DFT results

1. Ga2Ni5Pt2 [C2/m, #12]: PET-OMat-S (machine-learned potential) (remark: without LO-TO splitting) highest optical phonon frequency at Γ 242 cm^-1
2. PtSn2S6 [C2/m, #12]: MACE-MPA-0+D3(BJ) (machine-learned potential) (remark: without LO-TO splitting) highest optical phonon frequency at Γ 331 cm^-1
3. HfTiTaPd [P4mm]: DFT-PBEsol (remark: without LO-TO splitting) highest optical phonon frequency at Γ 245 cm^-1
4. Ni5Fe2 [C2/m, #12]: EAM (force field) (remark: without LO-TO splitting) highest optical phonon frequency at Γ 439 cm^-1
5. TiTa8 [I4/mmm]: DFT-PBEsol (remark: without LO-TO splitting) highest optical phonon frequency at Γ 206 cm^-1
6. RhNbBaO6 [P312, #149]: DFT-PBEsol (remark: without LO-TO splitting) highest optical phonon frequency at Γ 690 cm^-1
7. Sn2Ge3SeTe4 [R3m, #160]: PET-OMAD-S (machine-learned potential) (remark: without LO-TO splitting) highest optical phonon frequency at Γ 169 cm^-1
8. TaIrGe [F-43m]: PET-MAD-S 1.6 (machine-learned potential) (remark: without LO-TO splitting) highest optical phonon frequency at Γ 211 cm^-1
9. ordered Ta1.5Nb1.5Pt [R32, #155]: PET-OMAD-S (machine-learned potential) (remark: without LO-TO splitting) highest optical phonon frequency at Γ 273 cm^-1
10. Ni2Ti3Zr2 [C2/m, #12]: PET-OMat-S (machine-learned potential) (remark: without LO-TO splitting) highest optical phonon frequency at Γ 275 cm^-1
11. CdSiPAs [Cc, #9]: PET-OMat-S (machine-learned potential) (remark: without LO-TO splitting) highest optical phonon frequency at Γ 451 cm^-1
12. Fe5Co4Ge [C2/m]: PET-OMat-S (machine-learned potential) (remark: without LO-TO splitting) highest optical phonon frequency at Γ 295 cm^-1